Calculated properties

monoclinic Zr2I4BrCl (Pm, #6) (at 3 GPa) was studied in rev-vdW-DF2, where its DOS within ~0.2 eV of EF equals 0.406 states/eV per atom.
Within r2SCAN, rhombohedral Sc2AsS (R-3m, #166) is found to have a crystal density of 4.273 g/cm³, a mean distance to the closest neighbouring atom of 2.672 Å, a lattice parameter along the a axis of 3.783 Å, a lattice parameter c of 18.52 Å and an average As-site bond length (6 nearest neighbors) of 2.679 Å.
Within PET-OMat-S (machine-learned potential), Ni2In (P-3m1) (remark: without LO-TO splitting) is found to have a highest phonon wavenumber at q = 0 (without LO–TO splitting) of 220 1/cm.
tetragonal FePt6Zn (P4/mmm, #123) was studied in SevenNet-l3i5 (machine-learned potential), where its enthalpy of formation equals -0.3 eV/atom.
Within r2SCAN, cubic UFe4Al (F-43m, #216) (remark: doubtful) is found to have a theoretical band-gap energy of 0.0 eV.
Within PBE+U, orthorhombic CaCrOF4 (Fdd2, #43) is found to have a volume per atom of 15 Å³/atom.
MgSc2Se2Te2 (C2) was studied in r2SCAN, where its volume per atom equals 33 Å³/atom.
Within r2SCAN, orthorhombic B3AlSb3As (Pmm2, #25) is found to have a crystal density of 5.326 g/cm³, a mean distance to the closest neighbouring atom of 2.285 Å, a lattice parameter along the a axis of 3.770 Å, a b-axis lattice constant of 3.785 Å, a lattice parameter c of 10.91 Å and a Sb-site bond distance averaged over the first neighbor shell of 2.293 Å.
MgFeSn (P4/nmm) (spins up-down-up-down) was studied in BLYP, where its DOS within ~0.4 eV of EF equals 0.867 states/eV per atom, its highest spin magnetic moment among all atomic sites equals 2.573 Bohr magnetons and its relative energy ΔE (FM start = 0) equals 87.57 meV per Fe atom.
Within PET-MAD-S 1.6 (machine-learned potential), Pd2CuSn4 (R-3m) is found to have a GH of 23.90 GPa, a VRH Young's modulus of 65.53 GPa, a single-crystal elastic constant C11 of 106.0 GPa, a single-crystal elastic constant C12 of 69.49 GPa, a single-crystal elastic constant C13 of 70.70 GPa and a single-crystal elastic constant C33 of 131.5 GPa.
hexagonal Sc3SnN2 (P6_3/mmc, #194) was studied in HSE06 (remark: without LO-TO splitting), where its highest phonon wavenumber at q = 0 (without LO–TO splitting) equals 548 1/cm.
Within PET-MAD-S 1.6 (machine-learned potential), WMo4C3 (I4/mcm) is found to have an enthalpy of formation of 0.4 eV/atom.